Calculated properties

We ran B3LYP on BaSi<sub>6</sub>N<sub>8</sub>O in Imm2 and found that its calculated band gap is 6.09 eV.
We ran LDA on ScTiN in P-6m2 and found that its volume is 13.2 Å³/atom.
When Zn<sub>3</sub>SeTe<sub>2</sub> in P6<sub>3</sub>mc is calculated with r2SCAN, the formation energy is -0.63 eV/atom.
When HfTiZrNi<sub>4</sub>Sb<sub>4</sub> in I-4 is calculated with HSE06, the volume is 19.2 Å³/atom.
When CuAg<sub>3</sub>Si<sub>2</sub>Se<sub>6</sub> in P1 (at a pressure of 1.5 GPa) is calculated with DD-r2SCANH, the calculated smallest direct gap is 1.990 eV.
We ran PET-OMAD-S (machine-learned potential) on wurtzite InN in P63mc (-1.5% biaxial strain in the (10-10) plane) and found that its energy relative to the unstrained cell is 4.551 meV/atom and its mean in-plane stress, positive in tension is -3.136 GPa.
We ran r2SCAN on fluorite ceric oxide (+1.5% isotropic strain within the (111) plane) and found that its energy relative to the unstrained cell is 3.808 meV/atom and its mean in-plane stress, positive in tension is 3.309 GPa.
We ran rVV10 on Cu<sub>2</sub>VS<sub>4</sub> in P-42m and found that its density of states within about 0.4 eV of the Fermi level is 0.664 states/eV per atom.
When ScZn3GaSe6 in R3m is calculated with r2SCAN+D3(BJ), the volume is 23.2 Å³/atom.
When KHF in C2/m is calculated with PET-MAD-S 1.6 (machine-learned potential), the formation energy is -1.91 eV/atom.
We ran PBEsol on Ag<sub>2</sub>CuRu in P4mm and found that its transverse speed of sound in a polycrystal is 2.134 km/s and its elastic Debye temperature is 293.8 K.
When V<sub>2</sub>WSi<sub>6</sub> in C222 is calculated with optB88-vdW, the volume is 13.3 Å³/atom.